{"formula": "tetragonal GeS2 (germanium disulfide)", "sg": "No. 122", "case": "-3% axial strain in the [001] direction", "xc": "LDA+SOC", "theoretical band-gap energy [eV]": 2.5, "observed": "unstrained GeS2 (phase not stated): band gap = 3.4 eV"}
{"formula": "tetragonal Ti4Ag3AuHg8", "sg": "No. 139", "xc": "MS0", "net magnetization [Bohr magnetons per atom]": 0.5}